{"formula": "GaMg₅", "sg": "Cmmm, #65", "xc": "r²SCAN", "D(EF) [per eV per atom]": 0.38}
{"formula": "Sr5AuZn2", "sg": "I4/mcm", "xc": "r²SCAN", "D(EF) [per eV per atom]": 0.78}
{"formula": "Ag3Au4Ga4", "sg": "P-1", "xc": "r²SCAN", "D(EF) [per eV per atom]": 0.29}
{"formula": "CaPd2As2", "sg": "P4/nmm", "xc": "r²SCAN", "D(EF) [per eV per atom]": 0.40}
{"formula": "Y₅PSe₄", "sg": "I4/mmm, #139", "xc": "r²SCAN", "D(EF) [per eV per atom]": 0.41}
{"formula": "Sr2Pd12Ga7", "sg": "P-6", "xc": "r²SCAN", "D(EF) [per eV per atom]": 0.33}
{"formula": "InAg₅Te₆", "sg": "C2/m, #12", "xc": "r2SCAN+rVV10", "D(EF) [per eV per atom]": 0.40}
{"formula": "In₅Pd₆Mn", "sg": "Cmmm, #65", "xc": "r²SCAN", "D(EF) [per eV per atom]": 0.32}
{"formula": "Fe₂NbZr", "sg": "Fm3̄m, #225", "xc": "r²SCAN", "D(EF) [per eV per atom]": 0.72}
{"formula": "Ti2AuC", "sg": "R-3m", "xc": "r²SCAN", "D(EF) [per eV per atom]": 0.77}
{"formula": "CoDy₂Ge₂", "sg": "C2/m, #12", "xc": "r²SCAN", "D(EF) [per eV per atom]": 0.47}
{"formula": "Rb2Ni3InF12", "sg": "R-3m", "xc": "r2SCAN+U", "D(EF) [per eV per atom]": 0.024}
{"formula": "Mg2ScNb3N6", "sg": "C2/m", "xc": "r²SCAN", "D(EF) [per eV per atom]": 0.36}
{"formula": "Co₂Er₅Te₂", "sg": "Cmcm, #63", "xc": "r²SCAN", "D(EF) [per eV per atom]": 0.49}
{"formula": "Sc2MgZr", "sg": "P4mm", "xc": "r²SCAN", "D(EF) [per eV per atom]": 0.53}
{"formula": "Al₃RuZr₂", "sg": "R3̄m, #166", "xc": "r²SCAN", "D(EF) [per eV per atom]": 0.84}